Computed values

Calculations on a substitutional Ru impurity at the Sn site (Ru$_{Sn}$) in 2H-tin disulfide [P$\bar{3}$m1] (1 in 9) with r²SCAN yield a cell spin magnetic moment of 2 Bohr magnetons and a maximum local spin moment of 1.206 Bohr magnetons.

With MS1, we obtain for the (110) surface of ZrCu2Zn [Fm-3m] (10.8 Å film) (remark: doubtful: it includes the strain energy of another functional's geometry) a γ$_{surf}$ of 1.79 J m-2.

With PBEsol, we obtain for the (100) surface of CaPdGa2Ge [I4mm] (6.2 Å film) a density of states N(E) averaged over approximately E$_F$ ± 0.2 eV of 0.531 states/eV per atom.

With r2SCAN+D3(BJ), we obtain for rhombohedral ordered MoSe$_{1.75}$S$_{0.25}$ [R3m] a cell volume per atom of 20.1 Å^3/atom.